r2SCAN + spin-orbit coupling predicts that gamma′-Pt3Al (r2SCAN-optimized geometry) (remark: the lattice has imaginary phonons at 295 K in one or more functionals) has a G/A (ballistic) across (001) of 0.662 ×10¹⁵ S/m², a G/A (ballistic) across (110) of 0.625 ×10¹⁵ S/m² and a G/A (ballistic) across (111) of 0.657 ×10¹⁵ S/m².
LAK gives L12 Pt3Ag (Pm-3m) (remark: not checked against measurements) a G/A (ballistic) across (001) of 1.05 ×10¹⁵ S/m², a G/A (ballistic) across (110) of 1.05 ×10¹⁵ S/m², a G/A (ballistic) across (111) of 1.03 ×10¹⁵ S/m² and a direction-averaged specific Sharvin conductance of 1.05 ×10¹⁵ S/m².
HSE06 hybrid DFT gives SrHg3 (P63/mmc) (r2SCAN structure) a G/A (ballistic) across (0001) of 0.572 ×10¹⁵ S/m², a G/A (ballistic) across (10-10) of 0.481 ×10¹⁵ S/m², a G/A (ballistic) across (11-20) of 0.495 ×10¹⁵ S/m² and a G/A (ballistic) across (10-11) of 0.545 ×10¹⁵ S/m².
r2SCAN meta-GGA gives NiAs2 (Pbca) (r2SCAN structure, axes a < b < c) a G/A (ballistic) across (001) of 0.148 ×10¹⁵ S/m², a G/A (ballistic) across (100) of 0.121 ×10¹⁵ S/m², a G/A (ballistic) across (010) of 0.124 ×10¹⁵ S/m², a G/A (ballistic) across (110) of 0.124 ×10¹⁵ S/m², a G/A (ballistic) across (101) of 0.130 ×10¹⁵ S/m² and a G/A (ballistic) across (011) of 0.138 ×10¹⁵ S/m².
LAK predicts that tetragonal TaBe12 (I4/mmm) (r2SCAN-optimized geometry) has a G/A (ballistic) across (001) of 0.610 ×10¹⁵ S/m², a G/A (ballistic) across (100) of 0.400 ×10¹⁵ S/m², a G/A (ballistic) across (110) of 0.422 ×10¹⁵ S/m², a G/A (ballistic) across (101) of 0.565 ×10¹⁵ S/m² and a G/A (ballistic) across (111) of 0.537 ×10¹⁵ S/m².
TASK predicts that cubic Li2AgIn (F-43m) (remark: not checked against measurements) has a G/A (ballistic) across (001) of 0.771 ×10¹⁵ S/m², a G/A (ballistic) across (110) of 0.748 ×10¹⁵ S/m², a G/A (ballistic) across (111) of 0.770 ×10¹⁵ S/m² and a direction-averaged specific Sharvin conductance of 0.762 ×10¹⁵ S/m².
DFT (PBEsol) gives CrB-type HfAl (r2SCAN-relaxed structure, a < c < b) a G/A (ballistic) across (001) of 0.429 ×10¹⁵ S/m², a G/A (ballistic) across (100) of 0.830 ×10¹⁵ S/m², a G/A (ballistic) across (010) of 0.410 ×10¹⁵ S/m², a G/A (ballistic) across (110) of 0.812 ×10¹⁵ S/m², a G/A (ballistic) across (101) of 0.740 ×10¹⁵ S/m² and a G/A (ballistic) across (011) of 0.425 ×10¹⁵ S/m².
HSE06 hybrid DFT gives B2 NiAl (Pm-3m) (r2SCAN structure) a G/A (ballistic) across (001) of 0.993 ×10¹⁵ S/m², a G/A (ballistic) across (110) of 1.03 ×10¹⁵ S/m² and a G/A (ballistic) across (111) of 1.08 ×10¹⁵ S/m².
DFT (PBEsol) predicts that orthorhombic Ir2Si (Pnma) (r²SCAN geometry, b < a < c setting) has a G/A (ballistic) across (001) of 0.375 ×10¹⁵ S/m², a G/A (ballistic) across (100) of 0.471 ×10¹⁵ S/m², a G/A (ballistic) across (010) of 0.455 ×10¹⁵ S/m², a G/A (ballistic) across (110) of 0.459 ×10¹⁵ S/m², a G/A (ballistic) across (101) of 0.433 ×10¹⁵ S/m² and a G/A (ballistic) across (011) of 0.451 ×10¹⁵ S/m².
DFT (PBEsol) gives tetragonal La7Ni16 (I-42m) (r2SCAN-optimized geometry) a G/A (ballistic) across (001) of 0.220 ×10¹⁵ S/m², a G/A (ballistic) across (100) of 0.219 ×10¹⁵ S/m², a G/A (ballistic) across (110) of 0.225 ×10¹⁵ S/m², a G/A (ballistic) across (101) of 0.228 ×10¹⁵ S/m² and a G/A (ballistic) across (111) of 0.229 ×10¹⁵ S/m².
DFT (PBEsol) gives hexagonal close-packed Pb (remark: not checked against measurements; the lattice has imaginary phonons at 295 K in one or more functionals) a G/A (ballistic) across (0001) of 0.928 ×10¹⁵ S/m², a G/A (ballistic) across (10-10) of 0.859 ×10¹⁵ S/m², a G/A (ballistic) across (11-20) of 0.831 ×10¹⁵ S/m², a G/A (ballistic) across (10-11) of 0.912 ×10¹⁵ S/m² and a direction-averaged specific Sharvin conductance of 0.902 ×10¹⁵ S/m².
r2SCAN + spin-orbit coupling predicts that LuAuIn (P-62m) (r2SCAN structure) has a G/A (ballistic) across (0001) of 0.492 ×10¹⁵ S/m², a G/A (ballistic) across (10-10) of 0.133 ×10¹⁵ S/m², a G/A (ballistic) across (11-20) of 0.130 ×10¹⁵ S/m² and a G/A (ballistic) across (10-11) of 0.445 ×10¹⁵ S/m².